{"compound": "NbRh", "space_group": "P4/mmm", "system": "W substituting for Nb, 25% W", "method": "WC", "density of states within about 0.4 eV of the Fermi level [states/eV per atom]": 0.799}